Si5Ge3Sn2 (space group Cm) was studied in GGA-PBEsol, where its formation energy from the elements equals 0.07 eV per atom.

Within r²SCAN, BaAuGa₂ (space group Cmcm, No. 63) is found to have a formation energy from the elements of -0.58 eV per atom.

Within r2SCAN+SOC, Si2GeSn (space group Fmm2) (remark: doubtful: it includes the strain energy of another functional's geometry) is found to have a formation energy from the elements of 0.19 eV per atom.

PtPd2Al (space group I4/mcm) was studied in LDA (remark: doubtful: it includes the strain energy of another functional's geometry), where its formation energy from the elements equals -0.67 eV per atom.

Ag6SnSO8 (space group I41/amd) was studied in r²SCAN, where its formation energy from the elements equals -0.80 eV per atom.

D024 TiPt₃ (space group P6₃/mmc, No. 194) was studied in vdW-DF3-opt1 (remark: doubtful: it includes the strain energy of another functional's geometry), where its formation energy from the elements equals -0.89 eV per atom.

CrMn₂Co (space group P4/mmm, No. 123) was studied in LDA (remark: doubtful: it includes the strain energy of another functional's geometry), where its formation energy from the elements equals 0.12 eV per atom.

Within PET-OMat-S (machine-learned potential), TiCu₂ (space group P6₃/mmc, No. 194) is found to have a formation energy from the elements of -0.06 eV per atom.

Within OFR2, HfNbNiSi₂ (space group C2/m, No. 12) (remark: doubtful: it includes the strain energy of another functional's geometry) is found to have a formation energy from the elements of -0.79 eV per atom.

Al₅InSb₆ (space group P31m, No. 157) was studied in LDA (remark: doubtful: it includes the strain energy of another functional's geometry), where its formation energy from the elements equals -0.13 eV per atom.

Within PET-OMAD-S (machine-learned potential), W2IrRh5 (space group Amm2) is found to have a formation energy from the elements of -0.32 eV per atom.

Li₁₁MgNi₄Ag₂ (space group Cm, No. 8) was studied in GGA-PBEsol, where its formation energy from the elements equals 0.07 eV per atom.

Zr₂TiCo₆P₆ (space group Fmmm, No. 69) was studied in GGA-PBEsol (remark: doubtful: it relaxed to a cell whose proportions differ from the given one's by over 8%), where its formation energy from the elements equals -0.99 eV per atom.

Ba4LiAg3Cu4As8 (space group I-42m) was studied in SevenNet-0 (machine-learned potential), where its formation energy from the elements equals -0.59 eV per atom.

Within SCAN, K₂CdGeSeS₃ (space group Cm, No. 8) (remark: doubtful: it includes the strain energy of another functional's geometry) is found to have a formation energy from the elements of -1.01 eV per atom.

Within HSE, NbNi₂Al (space group P6₃/mmc, No. 194) (remark: doubtful: it includes the strain energy of another functional's geometry) is found to have a formation energy from the elements of -0.46 eV per atom.